First-principles data

formula	space group	system	functional	result
Ba2In7Ge	P-4m2, #115	-	linear response in r2SCAN	e-ph coupling parameter λ from the r²SCAN meta-GGA 0.44
spinel Sn3N4	Fd-3m	(311) surface	r2SCAN	specific surface energy 1.93 J/m²
AgCo4InSe8	F-43m	temperature: 300, mass of: Ag, mass: 63.5	Boltzmann equation in the hybrid HSE06, with Ag's mass set to 63.5	⟨κl⟩ (300 K, BTE, HSE06, one element assigned a different mass) 10.45 W/(m·K); maximum directional κ_lat at room temperature from the phonon BTE with HSE06 force constants and an artificial mass for one element 10.45 W/(m·K); lattice thermal conductivity along the least conductive direction at room temperature (BTE, HSE06, atomic mass of one element changed) 10.45 W/(m·K); lattice thermal conductivity anisotropy ratio κ_max/κ_min at room temperature (BTE, HSE06, one element's mass changed) 1.00; directionally averaged lattice thermal conductivity of the isotopically pure crystal at room temperature from the Boltzmann transport equation using HSE06, with an altered atomic mass for one element 10.66 W/(m·K); mean relative phonon linewidth at room temperature (BTE, HSE06, one element's mass changed) 0.76 %
CuBe2GaSe4	I-42m, #121	-	derived from AMSET without the carriers' screening of phonons (r2SCAN's bands fitted to HSE06's, with spin-orbit coupling), and from the phonons' Boltzmann equation (r2SCAN)	dimensionless figure of merit at 600 K, optimized over hole concentration, with the phonon thermal conductivity scaled from 300 K 0.103
CdAl4P4Se	R3m, #160	-	HSE06	mean atomic volume 21.8 Å³/atom
Hf3Al4C6	R-3m, #166	-	the Boltzmann equation for a metal (r2SCAN, scaled by Ziman's formula, with PBEsol's spin-orbit correction)	phonon-limited resistivity at 77 K from the Ziman formula (r2SCAN, including any spin-orbit correction) 2.82 μΩ cm
ordered Ba0.75Sr0.25O	Pm-3m, #221	-	r2SCAN with the gap of HSE06, with independent particles	film extinction coefficient at 193 nm 0.43; index of refraction of the film at 193 nm 2.25
AsIO5(11-1) surface	Cc, #9	-	r2SCAN	specific surface energy 0.50 J/m²
Ti4SiN2	Cmcm	-	PBEsol	ρλ 15.7 10⁻¹⁶ Ω m²; best-axis ρλ product 9.3 10⁻¹⁶ Ω m²; worst-axis ρλ product 38.0 10⁻¹⁶ Ω m²; degree of current spin polarization (negative when minority-spin dominated) 0.00 %
TiNb3C4	Cmmm, #65	-	PBEsol	formation enthalpy -0.71 eV per atom
Pr3Pd2Ge3	Cmcm, #63	-	r2SCAN, from the optical spectrum	intraband plasma energy ħω_p 2.34 eV
MgSiAsP	Cc, #9	temperature: 300	r2SCAN+rVV10	highest principal lattice thermal conductivity (LTC) at room temperature from an r2SCAN phonon BTE calculation 20.22 W/(m·K); average lattice thermal conductivity κL at room temperature without isotope scattering (Boltzmann transport equation, r2SCAN) 18.33 W/(m·K); Γ_4ph/Γ_total of heat-carrying phonons at room temperature (r2SCAN, BTE) 7.0 %; mean free path above which phonons carry half of the heat at room temperature (Boltzmann transport, r²SCAN) 221.1 nm; lattice thermal conductivity κa at room temperature from r2SCAN BTE calculations 18.51 W/(m·K); κL along b at room temperature (r2SCAN, phonon BTE) 16.66 W/(m·K)